Calculated properties

At the RPBE//r2SCAN+rVV10 level, the reaction PH3(g) → PH2* + H* (dissociative adsorption) at the two atoms of one dimer (bare Si and bare Si) on bare Si(001)-(2×1) surface, biaxial strain +3.0% (2.51 nm² cell) (remark: not checked against measurements) shows a reactant adsorption energy (negative if bound) of -0.74 eV and a reaction energy from separated reactants to product of -1.84 eV.
According to HSE06-D3(BJ)//r2SCAN+rVV10 with a CCSD(T) cluster correction, the etch step (*NH)2(*O)SiF + HF(g) → (*NH)2SiF2 + *OH (HF breaking the Si-O back bond; NH in place of two of the site's O neighbours) on α-cristobalite SiO2(101) with 4.9 single silanols per nm² (1.63 nm² cell) (remark: not checked against measurements) has an E$_{ads}$ of the reactant (negative if bound) of -0.61 eV and a product energy relative to the separated reactants of -0.03 eV.
According to HSE06-D3(BJ)//r2SCAN+rVV10, the reaction SiH4(g) + Cl* → SiH3* + HCl(g) (exchange with a surface group; the two bonds swap partners) at a surface Ge atom on Cl/Ge(111) (1.25 nm² cell) (remark: not checked against measurements) has a reactant adsorption energy (negative if bound) of -0.18 eV, a net reaction energy including product desorption, from separated reactants to separated products of 0.01 eV, an energy of reaction from isolated reactants to adsorbed products, before any product desorbs of -0.18 eV and an energy cost of desorbing the gaseous product from the surface of 0.19 eV.
According to HSE06-D3(BJ)//r2SCAN+rVV10 with a CCSD(T) cluster correction, the reaction GeCl2(g) + H* → GeHCl2* (insertion in a surface bond) at a surface Ge atom next to Si on H-saturated Si(001)-(2×1) surface (2.36 nm² cell) (remark: not checked against measurements) has an E$_{ads}$ before reaction (negative = bound) of -0.61 eV and a reaction energy ΔE (separated reactants → product) of -1.19 eV.
According to rev-vdW-DF2//r2SCAN+rVV10, the reaction O-H* + ZnEt2 → O-ZnEt* + C2H6 (first ligand exchange) on hydroxylated α-Al$_{2}$O$_{3}$ substrate, (0001) face, bridging OH site density 15.3 nm⁻² (1.37 nm² cell) (remark: not checked against measurements) has a reactant adsorption energy (negative if bound) of -0.64 eV, a net reaction energy including product desorption, from separated reactants to separated products of -1.43 eV, an energy of reaction from isolated reactants to adsorbed products, before any product desorbs of -1.69 eV and an energy cost of desorbing the gaseous product from the surface of 0.26 eV.